Relaxed structures from a DFT study of interstitial O near the interface of Al2SiO5 on GaN(0001)

They can include metastable forms and reference structures, such as a clean host or a free molecule. Learned potentials proposed many of the starting structures, and made any amorphous part.

A periodic cell (Al30Ga75H4N75O77Si15), relaxed in r2SCAN:
276
Lattice="11.4785 0 0 -0.4415 11.47 0 0.5053 -0.5656 23.5528" pbc="T T T"
N 3.574 0.966 0.009
N 4.944 6.303 0.008
N 10.254 7.856 0.045
N 7.216 8.605 0.038
N 0.976 10.153 0.018
N 0.464 1.68 0.057
N 2.693 3.996 0.08
N 8.065 5.555 0.076
N 9.37 10.877 0.072
Ga 3.594 7.583 0.429
Ga 8.45 0.73 0.493
Ga 5.378 1.5 0.484
Ga 5.824 9.836 0.54
Ga 10.682 3.019 0.643
Ga 7.569 3.734 0.551
Ga 4.508 4.522 0.59
Ga 1.409 5.326 0.613
Ga 9.87 6.014 0.6
Ga 6.686 6.827 0.626
Ga 0.55 8.355 0.646
Ga 2.794 10.6 0.559
Ga 2.234 2.227 0.691
Ga 8.912 9.088 0.72
Ga -0.344 11.396 0.712
N 3.268 7.952 2.322
N 8.466 0.688 2.476
N 5.402 1.399 2.465
N 7.616 3.725 2.521
N 5.827 9.868 2.511
N 2.689 10.741 2.521
N 0.069 -0.061 2.629
N 2.28 2.257 2.615
N 10.692 2.993 2.588
N 4.567 4.389 2.551
N 1.435 5.331 2.565
N 9.857 6.043 2.56
N 6.8 6.778 2.582
N 0.435 8.396 2.575
N 8.89 9.113 2.637
Ga 4.027 9.509 3.149
Ga 6.724 0.162 3.166
Ga 3.622 0.991 3.195
Ga 0.53 1.72 3.248
Ga 8.927 2.455 3.178
Ga 5.876 3.132 3.171
Ga 2.772 4.051 3.208
Ga 11.164 4.769 3.212
Ga 8.125 5.493 3.191
Ga 1.72 7.111 3.241
Ga 10.206 7.838 3.241
Ga 7.12 8.581 3.22
Ga 0.973 10.147 3.226
Ga 9.339 10.899 3.224
Ga 5.261 5.98 3.334
O 3.796 7.027 3.339
N 6.731 0.152 5.129
N 8.94 2.445 5.135
N 5.863 3.179 5.132
N 4.067 9.353 5.103
N 3.634 0.931 5.156
N 0.547 1.694 5.195
N 2.765 3.995 5.166
N 11.164 4.749 5.158
N 8.092 5.497 5.15
N 1.821 7.074 5.186
N 10.254 7.827 5.187
N 7.155 8.569 5.17
N 0.983 10.124 5.177
N 9.368 10.881 5.171
N 5.072 6.168 5.261
Ga 3.676 7.51 5.663
Ga 11.575 -0.089 5.831
Ga 8.487 0.675 5.799
Ga 5.403 1.417 5.787
Ga 2.316 2.209 5.815
Ga 10.698 2.972 5.793
Ga 7.617 3.715 5.779
Ga 4.538 4.432 5.838
Ga 1.445 5.274 5.803
Ga 9.848 6.026 5.79
Ga 6.781 6.775 5.837
Ga 0.542 8.353 5.844
Ga 8.92 9.097 5.807
Ga 5.822 9.84 5.787
Ga 2.752 10.609 5.814
N 8.502 0.675 7.749
N 5.391 1.441 7.734
N 10.705 2.97 7.744
N 7.612 3.719 7.732
N 1.448 5.263 7.749
N 9.848 6.028 7.732
N 3.661 7.541 7.678
N 5.832 9.851 7.74
N 11.571 -0.102 7.798
N 2.311 2.192 7.786
N 4.513 4.472 7.771
N 6.74 6.786 7.769
N 0.57 8.355 7.793
N 8.937 9.087 7.76
N 2.753 10.602 7.779
Ga 6.722 0.175 8.349
Ga 8.075 5.514 8.335
Ga 3.647 0.906 8.412
Ga 0.529 1.687 8.399
Ga 8.947 2.46 8.382
Ga 5.839 3.22 8.387
Ga 2.756 3.989 8.411
Ga 11.167 4.751 8.369
Ga 4.951 6.27 8.384
Ga 1.913 7.054 8.368
Ga 10.281 7.816 8.377
Ga 7.165 8.575 8.382
Ga 4.071 9.296 8.402
Ga 9.356 10.858 8.434
Ga 0.996 10.132 8.475
N 6.717 0.213 10.271
N 8.957 2.477 10.343
N 5.827 3.247 10.329
N 11.176 4.746 10.319
N 8.086 5.533 10.257
N 1.908 7.046 10.312
N 10.312 7.804 10.313
N 7.151 8.561 10.319
N 3.644 0.902 10.384
N 0.508 1.682 10.364
N 2.746 3.993 10.375
N 4.944 6.248 10.353
N 4.074 9.284 10.365
N 9.315 10.845 10.416
N 0.984 10.163 10.491
Ga 5.409 1.448 10.947
Ga 2.293 2.192 10.891
Ga 7.609 3.78 10.867
Ga 9.841 6.032 10.869
Ga 6.721 6.766 10.891
Ga 0.593 8.311 10.94
Ga 5.844 9.87 10.898
Ga 8.443 0.702 10.969
Ga 10.706 2.997 10.984
Ga 4.509 4.498 11.046
Ga 1.443 5.295 10.962
Ga 8.916 9.008 11.023
Ga 11.492 -0.074 11.057
Ga 3.649 7.511 11.108
Ga 2.823 10.576 11.111
H 9.025 8.636 12.5
O 6.005 10.345 12.606
O 7.576 3.826 12.713
O 9.795 5.673 12.715
O 6.836 6.401 12.682
O 8.347 1.083 12.837
O 5.455 1.808 12.806
O 2.235 2.088 12.752
O 0.967 8.174 12.755
O 11.089 0.371 12.911
O 11.102 3.155 12.891
O 4.167 4.159 12.919
O 1.191 5.453 12.865
O 3.576 7.073 12.891
O 3.309 10.425 12.879
Al 7.109 2.257 13.415
Al 0.618 1.777 13.518
Al 11.146 4.831 13.493
Al 8.189 5.428 13.512
Al 3.867 2.24 13.606
Al 2.155 6.663 13.787
Al 9.506 0.186 13.89
O 8.138 10.097 14.01
Si 6.45 10.083 14.094
Si 0.553 8.822 14.18
Al 6.348 7.047 14.283
Si 4.278 4.766 14.45
O 1.331 10.21 14.433
Si 2.873 10.793 14.371
O 10.495 8.884 14.473
O 3.462 0.89 14.642
O 8.124 7.04 14.62
O 5.941 8.656 14.629
Al 8.834 8.637 14.845
O 8.742 4.483 14.893
O 5.558 5.603 14.854
O 7.107 2.412 15.084
O 4.083 3.253 15.139
O 2.948 5.516 15.099
O 1.159 7.546 15.082
O 6.474 -0.268 15.15
O 0.787 1.741 15.191
O 11.19 5.251 15.268
O 9.725 0.765 15.469
O 3.552 10.278 15.837
Si 9.759 4.765 16.036
Al 0.092 6.766 16.428
O 8.628 9.246 16.415
Al 5.608 -0.359 16.637
Al 1.061 0.844 16.578
Si 6.67 2.455 16.578
O 5.304 1.536 16.84
Al 3.627 2.414 16.754
O 10.104 3.381 16.867
O 0.754 10.596 16.867
Al 9.488 1.381 17.015
O 1.766 3.524 16.976
Al 2.773 5.057 16.961
O 9.694 6.126 16.959
O 6.604 3.91 17.221
O 2.689 0.992 17.302
O 1.457 6.192 17.412
O 11.155 8.163 17.394
Al 2.653 10.651 17.383
O 7.77 1.622 17.526
Al 11.711 3.257 17.716
O 4.004 3.905 17.747
O 3.887 6.634 17.682
O 6.703 6.802 17.736
O 6.532 10.145 17.749
Si 8.146 9.717 17.826
O 11.31 1.406 17.889
Si 0.384 9.441 17.962
O 9.366 -0.264 18.226
Al 8.427 6.752 18.226
O 2.02 9.074 18.182
O 4.209 10.824 18.203
Al 2.402 7.344 18.43
Si 5.31 6.919 18.519
Al 5.556 4.103 18.593
O 8.44 8.461 18.82
O 11.313 4.117 19.177
Al 5.443 10.087 19.201
O 11.235 10.206 19.203
Al 10.746 0.163 19.254
O 8.812 5.318 19.267
O 4.952 8.324 19.28
Al 7.536 1.749 19.383
O 9.162 2.554 19.433
O 5.365 5.605 19.549
O 6.194 2.839 19.638
Si 9.748 4.1 19.66
O 7.109 0.098 19.956
O 2.052 6.973 20.03
O 10.67 0.913 20.905
O 5.341 10.054 21.054
O 1.72 -0.359 21.284
O 7.659 2 21.338
O 1.41 2.577 21.301
O 10.101 3.823 21.291
O 2.316 4.736 21.285
O 9.365 7.299 21.281
O 6.334 7.508 21.335
O 2.902 9.065 21.319
O 8.03 9.853 21.337
O 4.6 2.62 21.412
O 0.261 6.031 21.444
O 0.209 8.654 21.436
Al 9.427 2.15 21.543
Si 6.231 2.948 21.514
Al 0.448 4.239 21.548
O 6.67 4.498 21.512
Al 5.645 5.892 21.496
Si 2.385 6.365 21.474
O 4.028 6.698 21.504
Al 4.585 8.468 21.475
Si 6.752 10.813 21.466
Al 7.913 8.138 21.689
Al 0.821 1.005 21.756
Al 3.042 3.221 21.787
Si 10.85 7.32 21.842
Si 1.496 9.603 21.793
H 4.034 0.422 22.541
H 8.535 4.998 22.609
H 9.881 10.23 22.607
N 7.173 -0.331 23.239
N 2.267 6.549 23.326
N 9.463 1.938 23.433
N 6.311 2.701 23.415
N 4.609 8.793 23.433
N 11.686 4.181 23.498

A periodic cell (Al30Ga75H4N75O77Si15, charge +1, net moment 1 μB), relaxed in r2SCAN:
276
Lattice="11.4785 0 0 -0.4415 11.47 0 0.5053 -0.5656 23.5528" pbc="T T T"
N 3.593 0.925 0.023
N 7.235 8.583 0.03
N 0.997 10.13 0.035
N 0.483 1.66 0.052
N 2.681 3.965 0.056
N 8.065 5.536 0.07
N 10.279 7.837 0.056
N 9.39 10.857 0.067
Ga 4.53 4.463 0.184
Ga 8.469 0.703 0.488
Ga 5.403 1.46 0.463
Ga 7.593 3.709 0.519
Ga 3.622 7.531 0.524
Ga 5.849 9.809 0.548
Ga 10.702 2.999 0.637
Ga 1.398 5.302 0.614
Ga 9.867 5.998 0.596
Ga 6.686 6.806 0.611
Ga 2.817 10.55 0.583
Ga 2.252 2.195 0.683
Ga 0.577 8.33 0.652
Ga 8.932 9.068 0.711
Ga -0.326 11.374 0.709
O 4.918 4.062 2.075
N 8.483 0.669 2.476
N 5.429 1.353 2.458
N 7.677 3.705 2.497
N 3.563 7.643 2.529
N 5.845 9.841 2.521
N 2.738 10.656 2.547
N 2.294 2.21 2.614
N 10.72 2.977 2.587
N 1.329 5.335 2.573
N 9.777 6.049 2.558
N 6.698 6.799 2.577
N 0.539 8.347 2.587
N 8.941 9.095 2.629
N -0.348 11.377 2.627
N 4.146 4.836 2.865
Ga 6.747 0.114 3.171
Ga 3.648 0.943 3.204
Ga 8.973 2.432 3.175
Ga 6.065 2.991 3.198
Ga 11.069 4.785 3.221
Ga 8.019 5.515 3.187
Ga 1.849 7.085 3.243
Ga 10.259 7.816 3.233
Ga 7.169 8.586 3.209
Ga 4.054 9.4 3.183
Ga 0.996 10.121 3.24
Ga 9.358 10.883 3.227
Ga 0.527 1.68 3.257
Ga 2.485 3.987 3.306
Ga 4.939 6.535 3.273
N 6.715 0.184 5.13
N 8.916 2.464 5.13
N 5.818 3.238 5.085
N 8.026 5.53 5.141
N 4.058 9.371 5.147
N 3.619 0.947 5.158
N 0.527 1.696 5.2
N 2.681 3.992 5.22
N 11.117 4.767 5.165
N 4.936 6.344 5.191
N 1.853 7.071 5.188
N 10.255 7.832 5.179
N 7.15 8.599 5.159
N 0.979 10.129 5.187
N 9.358 10.891 5.17
Ga 11.562 -0.089 5.845
Ga 8.479 0.689 5.803
Ga 5.378 1.45 5.791
Ga 10.678 2.981 5.803
Ga 7.597 3.745 5.778
Ga 4.482 4.531 5.753
Ga 1.387 5.3 5.842
Ga 9.797 6.046 5.792
Ga 6.712 6.817 5.807
Ga 3.61 7.604 5.839
Ga 0.537 8.354 5.84
Ga 8.917 9.105 5.808
Ga 5.82 9.869 5.803
Ga 2.741 10.632 5.834
Ga 2.289 2.198 5.854
N 8.488 0.693 7.747
N 5.372 1.471 7.726
N 10.685 2.984 7.747
N 7.588 3.739 7.719
N 4.491 4.519 7.707
N 9.817 6.046 7.729
N 6.697 6.807 7.741
N 5.815 9.875 7.75
N 11.555 -0.089 7.804
N 2.292 2.206 7.805
N 1.415 5.291 7.772
N 3.626 7.578 7.768
N 0.553 8.368 7.789
N 8.919 9.101 7.756
N 2.736 10.624 7.793
Ga 8.041 5.54 8.326
Ga 6.708 0.204 8.354
Ga 3.631 0.927 8.429
Ga 0.506 1.701 8.417
Ga 8.924 2.478 8.385
Ga 5.807 3.259 8.367
Ga 2.741 4.015 8.401
Ga 11.133 4.766 8.383
Ga 4.93 6.288 8.409
Ga 1.871 7.073 8.419
Ga 10.261 7.832 8.381
Ga 7.146 8.592 8.383
Ga 4.06 9.341 8.448
Ga 9.339 10.873 8.441
Ga 0.979 10.146 8.491
N 8.064 5.555 10.245
N 6.701 0.235 10.272
N 8.935 2.496 10.341
N 5.802 3.275 10.308
N 11.155 4.761 10.326
N 1.885 7.065 10.343
N 10.296 7.822 10.315
N 7.134 8.578 10.316
N 3.629 0.921 10.39
N 0.49 1.7 10.373
N 2.733 4.015 10.366
N 4.927 6.267 10.363
N 4.062 9.309 10.394
N 9.299 10.863 10.416
N 0.969 10.178 10.502
Ga 5.394 1.474 10.942
Ga 2.278 2.214 10.895
Ga 7.586 3.802 10.859
Ga 9.82 6.049 10.871
Ga 6.706 6.786 10.901
Ga 5.835 9.893 10.913
Ga 8.429 0.718 10.975
Ga 10.684 3.012 10.995
Ga 1.424 5.308 10.974
Ga 0.57 8.33 10.967
Ga 8.899 9.026 11.026
Ga 11.476 -0.058 11.068
Ga 4.491 4.517 11.055
Ga 3.632 7.532 11.128
Ga 2.807 10.599 11.133
H 9.015 8.665 12.504
O 6.025 10.368 12.614
O 7.563 3.842 12.703
O 9.785 5.687 12.713
O 6.832 6.419 12.685
O 8.347 1.095 12.839
O 5.447 1.825 12.796
O 2.229 2.101 12.754
O 0.959 8.189 12.772
O 11.082 0.382 12.916
O 11.094 3.167 12.893
O 4.158 4.173 12.918
O 1.183 5.464 12.872
O 3.569 7.086 12.903
O 3.315 10.445 12.891
Al 7.104 2.27 13.404
Al 0.611 1.789 13.523
Al 11.135 4.844 13.495
Al 8.182 5.44 13.516
Al 3.862 2.251 13.609
Al 2.15 6.671 13.802
Al 9.502 0.196 13.902
O 8.139 10.105 14.035
Si 6.451 10.094 14.107
Si 0.551 8.838 14.199
Al 6.346 7.059 14.292
O 1.329 10.229 14.438
Si 2.873 10.808 14.384
Si 4.279 4.776 14.45
O 10.493 8.895 14.491
O 8.122 7.046 14.628
O 5.934 8.666 14.632
O 3.46 0.906 14.653
O 8.756 4.481 14.88
O 5.562 5.608 14.854
Al 8.834 8.642 14.868
O 7.096 2.419 15.07
O 4.087 3.264 15.138
O 2.951 5.525 15.103
O 1.161 7.561 15.099
O 6.471 -0.261 15.164
O 0.79 1.745 15.195
O 11.198 5.259 15.268
O 9.737 0.774 15.479
O 3.55 10.283 15.844
Si 9.767 4.768 16.028
Al 0.099 6.765 16.44
O 8.639 9.235 16.445
Al 1.053 0.814 16.562
Si 6.66 2.439 16.562
Al 5.606 -0.362 16.651
Al 3.605 2.409 16.744
O 5.291 1.532 16.84
O 10.122 3.381 16.854
O 0.749 10.57 16.869
Al 9.502 1.43 17.01
O 1.792 3.516 16.961
Al 2.789 5.056 16.961
O 9.697 6.124 16.954
O 6.621 3.89 17.218
O 2.676 0.979 17.302
O 1.464 6.181 17.418
O 11.157 8.143 17.433
Al 2.651 10.644 17.391
O 7.762 1.588 17.492
Al 0.259 3.247 17.699
O 3.891 6.615 17.682
O 6.711 6.791 17.716
O 4.012 3.89 17.754
O 6.527 10.131 17.76
O 11.319 1.397 17.876
Si 8.143 9.71 17.85
Si 0.389 9.428 17.98
Al 8.433 6.743 18.219
O 2.027 9.066 18.196
O 4.205 10.816 18.217
O 9.349 -0.271 18.264
Al 2.409 7.334 18.435
Si 5.321 6.906 18.501
Al 5.568 4.075 18.578
O 8.427 8.445 18.843
Al 10.754 0.162 19.238
O 11.339 4.109 19.166
Al 5.432 10.061 19.209
O 11.253 10.21 19.217
Al 7.585 1.692 19.338
O 9.203 2.53 19.335
O 8.824 5.3 19.253
O 4.957 8.3 19.275
O 5.395 5.583 19.532
O 6.23 2.793 19.617
Si 9.761 4.073 19.62
O 7.076 0.072 19.963
O 2.059 6.968 20.039
O 10.697 0.892 20.901
O 5.348 10.011 21.08
O 1.774 -0.376 21.3
O 7.74 1.978 21.264
O 1.409 2.553 21.274
O 10.107 3.792 21.258
O 2.304 4.727 21.282
O 9.387 7.28 21.29
O 6.354 7.493 21.328
O 8.052 9.843 21.332
O 4.63 2.741 21.401
Si 6.305 2.925 21.413
Al 5.677 5.873 21.431
O 2.925 9.019 21.363
Al 9.478 2.118 21.546
Al 0.444 4.232 21.517
O 6.724 4.482 21.482
O 0.282 6.026 21.461
Si 2.409 6.355 21.476
O 4.049 6.66 21.488
Al 4.607 8.421 21.508
O 0.223 8.652 21.451
Si 6.76 10.78 21.462
Al 0.844 0.976 21.746
Al 3.018 3.207 21.742
Al 7.934 8.126 21.67
Si 10.87 7.313 21.848
Si 1.522 9.582 21.809
H 4.032 0.35 22.556
H 8.526 4.989 22.601
H 9.9 10.213 22.601
N 7.193 -0.368 23.241
N 6.378 2.617 23.303
N 9.487 1.91 23.43
N 2.309 6.518 23.364
N 11.683 4.162 23.485
N 5.464 5.712 23.508
N 4.628 8.728 23.486

A periodic cell (Al30Ga75H4N75O77Si15, charge +2), relaxed in r2SCAN:
276
Lattice="11.4785 0 0 -0.4415 11.47 0 0.5053 -0.5656 23.5528" pbc="T T T"
N 8.177 5.537 0.048
N 1.033 10.145 0.016
N 3.587 0.967 0.061
N 0.458 1.675 0.071
N 2.659 3.925 0.083
Ga 3.423 7.785 0.12
N 10.323 7.843 0.056
N 9.43 10.895 0.056
Ga 8.49 0.724 0.502
Ga 5.429 1.392 0.503
Ga 7.559 3.737 0.516
N 5.331 5.771 0.5
N 5.027 6.969 0.5
Ga 5.91 9.787 0.533
Ga 10.66 3.002 0.641
Ga 9.951 5.991 0.628
Ga 2.817 10.64 0.61
Ga 2.204 2.171 0.719
Ga 4.411 4.163 0.715
Ga 1.441 5.28 0.662
Ga 7.021 6.916 0.743
Ga 0.57 8.374 0.684
Ga 8.996 9.124 0.691
Ga -0.306 11.39 0.714
N 8.497 0.673 2.482
N 5.423 1.412 2.491
N 7.612 3.736 2.508
N 5.875 9.832 2.51
N 2.304 2.179 2.639
N 10.702 2.978 2.59
N 4.509 4.448 2.644
N 1.472 5.295 2.601
N 9.867 6.033 2.578
N 0.609 8.329 2.602
N 8.985 9.097 2.616
N 2.788 10.592 2.562
N -0.314 11.367 2.631
N 6.812 6.815 2.659
O 3.648 7.56 2.711
Ga 6.746 0.158 3.175
Ga 3.668 0.918 3.223
Ga 8.922 2.459 3.182
Ga 5.88 3.185 3.208
Ga 11.166 4.752 3.239
Ga 8.102 5.488 3.232
Ga 5.037 6.235 3.22
Ga 10.295 7.812 3.25
Ga 4.132 9.379 3.23
Ga 9.38 10.892 3.235
Ga 0.532 1.691 3.268
Ga 2.745 3.968 3.276
Ga 1.869 7.042 3.292
Ga 7.211 8.604 3.259
Ga 1.027 10.116 3.266
N 6.738 0.16 5.133
N 8.939 2.45 5.137
N 4.974 6.273 5.15
N 3.647 0.916 5.172
N 0.548 1.684 5.205
N 5.858 3.207 5.153
N 2.751 3.974 5.205
N 11.163 4.747 5.176
N 8.074 5.503 5.174
N 1.886 7.049 5.207
N 10.285 7.818 5.187
N 7.183 8.589 5.19
N 4.096 9.34 5.164
N 1.006 10.11 5.2
N 9.382 10.877 5.175
Ga 11.584 -0.098 5.847
Ga 8.497 0.677 5.807
Ga 5.413 1.43 5.802
Ga 2.318 2.186 5.842
Ga 10.697 2.963 5.811
Ga 7.621 3.716 5.802
Ga 4.53 4.486 5.804
Ga 1.441 5.256 5.841
Ga 9.839 6.026 5.808
Ga 6.74 6.789 5.801
Ga 3.666 7.552 5.818
Ga 8.949 9.093 5.829
Ga 5.857 9.858 5.827
Ga 2.769 10.607 5.848
Ga 0.566 8.334 5.855
N 5.394 1.44 7.744
N 7.609 3.718 7.745
N 4.508 4.495 7.746
N 9.835 6.028 7.742
N 6.711 6.788 7.743
N 11.569 -0.105 7.802
N 8.498 0.676 7.753
N 2.309 2.184 7.799
N 10.701 2.963 7.758
N 1.438 5.263 7.774
N 3.65 7.547 7.752
N 0.566 8.34 7.796
N 8.936 9.082 7.772
N 5.839 9.856 7.766
N 2.752 10.596 7.801
Ga 8.055 5.52 8.335
Ga 6.727 0.178 8.381
Ga 3.65 0.908 8.42
Ga 0.527 1.681 8.418
Ga 8.94 2.456 8.4
Ga 5.829 3.23 8.379
Ga 2.753 3.985 8.414
Ga 11.151 4.747 8.384
Ga 4.949 6.267 8.42
Ga 1.893 7.049 8.413
Ga 10.271 7.811 8.395
Ga 7.162 8.569 8.401
Ga 4.084 9.309 8.437
Ga 9.35 10.861 8.438
Ga 0.982 10.122 8.476
N 6.716 0.203 10.307
N 5.81 3.248 10.32
N 11.155 4.745 10.327
N 8.061 5.535 10.258
N 1.885 7.05 10.343
N 10.284 7.801 10.331
N 7.14 8.559 10.344
N 3.644 0.898 10.384
N 0.503 1.674 10.385
N 8.943 2.476 10.361
N 2.726 3.979 10.38
N 4.925 6.248 10.373
N 4.077 9.282 10.378
N 9.301 10.855 10.402
N 0.951 10.149 10.478
Ga 5.408 1.451 10.948
Ga 2.291 2.175 10.908
Ga 7.59 3.781 10.873
Ga 9.816 6.026 10.877
Ga 6.704 6.764 10.913
Ga 8.444 0.702 10.995
Ga 10.695 2.993 10.985
Ga 4.491 4.49 11.039
Ga 1.424 5.289 10.967
Ga 0.56 8.307 10.96
Ga 8.906 9.025 11.035
Ga 5.837 9.87 10.952
Ga 2.788 10.567 11.042
Ga 11.467 -0.083 11.06
Ga 3.632 7.518 11.124
H 9.054 8.819 12.539
O 7.56 3.815 12.721
O 9.763 5.668 12.723
O 6.792 6.38 12.699
O 5.925 10.307 12.683
O 5.466 1.808 12.809
O 2.259 1.942 12.781
O 0.848 8.161 12.796
O 3.139 10.321 12.817
O 11.028 0.35 12.915
O 8.332 1.045 12.877
O 11.116 3.146 12.887
O 4.117 4.126 12.886
O 1.155 5.47 12.854
O 3.522 7.095 12.905
Al 7.117 2.251 13.432
Al 0.586 1.739 13.495
Al 11.125 4.826 13.484
Al 8.16 5.427 13.526
Al 3.876 2.187 13.604
Al 2.067 6.729 13.767
Al 9.469 0.135 13.943
Si 0.406 8.836 14.206
Si 6.356 10.04 14.181
O 8.045 10.076 14.166
Al 6.27 7 14.301
O 1.094 10.308 14.344
Si 2.687 10.705 14.275
Si 4.165 4.754 14.401
O 10.369 8.83 14.589
O 3.736 0.722 14.652
O 8.044 7.001 14.66
O 5.867 8.6 14.694
O 8.71 4.456 14.889
O 5.454 5.556 14.853
O 2.846 5.529 15.046
Al 8.707 8.598 14.998
O 7.105 2.32 15.117
O 3.91 3.239 15.097
O 1.098 7.61 15.118
O 6.356 -0.324 15.245
O 0.861 1.698 15.153
O 11.173 5.245 15.255
O 9.787 0.695 15.532
O 3.255 10.105 15.719
Si 9.747 4.731 16.015
Al 4.965 0.027 16.146
Al 11.504 6.774 16.439
Al 0.927 0.757 16.533
Si 6.636 2.46 16.598
O 8.531 9.089 16.615
O 5.154 1.718 16.808
Al 3.401 2.522 16.761
O 10.089 3.356 16.836
O 1.743 3.51 16.93
Al 2.699 5.107 16.862
O 9.684 6.101 16.937
O 0.627 10.516 16.888
Al 9.407 1.251 17.085
O 2.625 0.926 17.163
O 6.599 3.937 17.205
Al 2.501 10.547 17.318
O 1.421 6.205 17.4
O 3.864 6.721 17.474
O 11.094 8.104 17.512
O 7.702 1.642 17.612
O 6.739 6.928 17.645
Al 11.677 3.234 17.672
O 3.916 4.004 17.699
O 11.325 1.403 17.902
O 4.161 10.811 17.898
Si 0.299 9.401 18.048
Si 8.227 9.638 18.063
O 9.467 -0.294 18.242
Al 8.471 6.753 18.198
O 1.954 9.062 18.228
Si 5.282 7.006 18.273
O 6.746 10.164 18.275
Al 2.407 7.348 18.37
Al 5.47 4.104 18.495
O 8.59 8.344 19.014
Al 5.246 10.005 18.987
O 11.345 4.199 19.08
O 4.811 8.293 19.198
Al 10.782 0.202 19.304
O 8.793 5.321 19.278
O 5.326 5.69 19.322
O 11.233 10.207 19.297
Al 7.559 2.033 19.448
O 9.244 2.605 19.403
O 6.06 2.926 19.649
Si 9.819 4.154 19.647
O 2.219 6.939 19.986
O 7.744 0.642 20.554
O 5.492 10.232 20.823
O 10.693 0.968 20.922
Al 5.513 6.077 21.021
O 2.977 9.213 21.239
O 1.707 -0.332 21.31
O 1.446 2.578 21.304
O 10.226 3.85 21.258
O 2.445 4.706 21.303
O 9.475 7.179 21.307
O 6.354 7.577 21.25
O 8.129 9.81 21.308
O 7.721 2.908 21.352
O 0.326 8.608 21.428
Al 4.647 8.671 21.42
Al 9.36 2.188 21.487
O 4.568 2.307 21.457
O 0.455 6.038 21.457
Si 2.319 6.325 21.452
Si 6.926 10.844 21.47
Si 6.078 3.016 21.594
Al 0.518 4.19 21.585
O 4.025 6.821 21.639
Al 8.021 8.1 21.561
Al 0.806 1.028 21.773
Al 3.101 3.147 21.779
O 5.79 4.602 21.758
Si 1.551 9.642 21.784
Si 10.95 7.299 21.861
H 4.06 0.441 22.592
H 8.691 5.023 22.581
H 9.922 10.262 22.588
N 7.236 -0.412 23.258
N 9.442 1.927 23.399
N 6.307 2.582 23.435
N 2.223 6.521 23.351
N 4.647 8.935 23.382
N 11.739 4.161 23.515
N 7.846 8.059 23.504
